DFT results

## Pb5Se5S (space group C2/m)
DFT (r2SCAN) results
density of states within about 0.4 eV of the Fermi level: 0.535 states/eV per atom

## NbRuRhAl(110) surface (space group P4mm, tetragonal), 6.3 Å film
DFT-PBEsol results
surface energy: 2.3 J/m2

## Nb2Cr3Fe (space group R-3m, rhombohedral), W substituting for Nb, 1 in 8
DFT (r2SCAN) results
substitution energy: 0.3 eV

## HfTi2VSi8 (space group P1, triclinic), neutral vanadium on the Si site (next to 2 Hf, 2 Si, 2 Ti and 2 V), 36-atom cell
DFT-PBEsol results
density of states within about 0.4 eV of the Fermi level: 0.426 states/eV per atom